Computed values

Q: What does DFT-r2SCAN give for an O atom (bonded to 3 In; 3.15 Å from the defect) at an O vacancy holding one H (charge -1; as H on metal; the missing O was bonded to 2 In and 1 Zn; nearest metals In at 1.7 Å, In at 2.1 Å, Zn at 2.1 Å, In at 3.4 Å and In at 3.5 Å) in amorphous InGaZnO_x (In/Ga/Zn molar ratio 4/2/3) (remark: not checked against measurements; a learned potential made the glass; metals trap two of the electrons, and in HSE06 such forms are almost never as stable as charge +1; without the cell's charged background, about 0.2 eV higher per unit of positive charge; with the core hole its sign may differ)?
A: The O 1s binding energy shift without final-state effects, relative to the O average in the defect-free film is -0.16 eV and the change in the atom's initial-state O 1s binding energy on introducing the defect is -0.31 eV.

Task: estimate the r2SCAN+rVV10 result for the reaction AlCl3 → AlCl2* + Cl* at a full inhibitor layer of (dimethylamino)trimethylsilane (bound by SiMe3(NMe2) → SiC5H14N* + ½ H2; 2.0 per nm²), less one molecule per cell, on clean (110) facet of W (A = 1.48 nm² per cell).
Answer: Bader partial charge on the reacting Al atom in the transition-state structure 1.76 e and Bader partial charge on the reacting Cl atom in the transition-state structure -0.71 e

Task: estimate the optB88-vdW//rev-vdW-DF2 result for TaCl$_{3}$ adsorbed on (10-11)-oriented ε-TaN terminated by nitrogen atoms (remark: the same calculation in rev-vdW-DF2 missed its lab check).
Answer: binding energy to the surface (negative if bound) -5.71 eV and formation energy with Ta(s), HCl(g) and H$_{2}$(g) as reference states -5.89 eV

Q: What does DFT-HSE06 give for wurtzite AlN with B on 4.17% of the cation sites and Gd on 4.17% of the cation sites (stress-free, one quasi-random Al44B2Gd2N48 cell) (remark: this method missed its lab check; 4f levels left out)?
A: The calculated band gap (counting any defect levels) is 5.30 eV.

Task: estimate the r2SCAN+rVV10 result for t-phase Hf$_{0.5}$Zr$_{0.5}$O$_{2}$ (space group P42/nmc) with 6.25 cation% Ti (film constrained in plane to the (001) net of the polar phase, biaxially strained by -2%, own lowest-energy orientation, alloy modeled by one Hf$_{15}$Zr$_{15}$Ti$_{2}$O$_{64}$ SQS) (remark: this method missed its lab check).
Answer: energy relative to the polar orthorhombic Pca2_1 film 43.3 meV per formula unit

Q: What does RPBE//rev-vdW-DF2 give for the reaction RuO4* → RuO3* + O* on Al-terminated RuAl(100) precovered with 2.8 CH3CH(CH2)CH3 per nm² (in-plane cell area 1.07 nm²) (remark: the surface itself rearranges; the layer rearranges into a higher form than its reference, and a lower one may exist; the barrier may be too high, as the path starts above the reactants' lowest state; no saddle, and the path may rise further)?
A: The forward barrier on the proposed reaction coordinate, measured from the adsorbed reactant is 0.83 eV.

Q: What does DFT-HSE06 give for the complex formed by a C substitutional and an O interstitial defect in Si (silicon) (lowest formation energy configuration for each q)?
A: The relaxation volume in charge state 0 is -14.1 Å³, the minimum dE_f/dε over defect orientations for biaxial tensile strain in the (001) plane, charge state 0 is 95 meV/%, the maximum dE_f/dε over defect orientations for biaxial tensile strain in the (001) plane, charge state 0 is 115 meV/%, the minimum ∂E$_{form}$/∂ε over orientations, uniaxial tension along [110] with lateral relaxation, charge state 0 is -5 meV/% and the strain derivative of the defect formation energy for uniaxial stress along [110] (tensile strain positive), charge state 0, maximum over defect orientations is 104 meV/%.

Task: estimate the ωB97M-V/SMD//B3LYP-D4 with no outer waters result for the aqueous conversion of [Ca(H3SiO4)(H2O)6]⁺ (pentagonal bipyramidal, singlet, ligand bound by 1 O, protonated at O ×3) to [Ca(H3SiO4)(H2O)7]⁺ (square antiprismatic, singlet, ligand bound by 1 O, protonated at O ×3) (balanced by liquid water; ligand, in any protonation state: silicate) (remark: not checked against measurements).
Answer: ΔG° at 25 °C 8.0 kJ mol⁻¹

Q: What does DFT-PBEsol give for the band of the Si-N stretch of NH2 bonded to Hf and Si (mixed with the motion of the slab's own bonds; 4 modes per cell) at the reacting site after the step N-H* + Hf(OMe)4 → N-Hf(OMe)3* + MeOH on β-Si3N4(0001) with 6.0 NH2 and 6.0 NH per nm² (1.5 nm² cell) (remark: not checked against measurements; the product may have lower forms; rough, from few k-points)?
A: The infrared intensity per cell, sum of the two in-plane polarizations is 510 km/mol.

Task: estimate the DFT-r2SCAN result for interstitial H in monoclinic ZrO2 (P21/c) (in the lowest form on its migration path) (remark: not checked against measurements).
Answer: relaxation volume ΔV$_{rel}$ of the -1 charge state, Fermi energy at the valence band edge 4.6 Å³ and ΔV$_{rel}$ (q = -1, E$_{F}$ = E$_{C}$) 4.5 Å³

Q: What does DFT-PBEsol give for a W-for-Ga substitution in GaN (gallium nitride) (q = +3) (remark: from a small supercell, whose images affect the defect strongly)?
A: The on-site IFC of W (softest axis) is 43.7 eV/Å², the intermediate principal value of the onsite force-constant tensor Φ$_{ii}$ of the tungsten atom is 47.5 eV/Å² and the maximum principal value of the onsite force-constant tensor Φ$_{ii}$ of the tungsten atom is 47.5 eV/Å².

Task: estimate the optB86b-vdW on r2SCAN geometries result for Mg diffusing by the vacancy mechanism in Al$_{3}$Sc (scandium trialuminide) (Pm-3m, #221) (Al-site species + V_Al pair, chemical-potential range cut off by elemental precipitation or spontaneous vacancies, stability against other compounds not imposed) (remark: the same calculation in r2SCAN missed its lab check; diffusion in real samples may be far faster).
Answer: activation energy of diffusion with equilibrium vacancies, Al-rich 2.44 eV and activation energy of diffusion with equilibrium vacancies, Sc-rich 1.80 eV